DFT results

| Formula | Space group | System | Theory | Remark | Result |
|---|---|---|---|---|---|
| Cu | Fm-3m | W-N pair (W on Cu's site and interstitial N), 108-site supercell, 4.10 Å apart, sharing 1 host neighbour, N beside 6 Cu | r²SCAN | - | shortest N-Cu distance 1.89 Å |
| CH3NC(CH3)(O)NCH3 adsorbed on the Ru(10-11) surface | - | - | r²SCAN+rVV10//rev-vdW-DF2 | the same calculation in rev-vdW-DF2 missed its lab check | formation energy (against CH4(g), NH3(g), H2O(g) and H2(g)) 2.79 eV |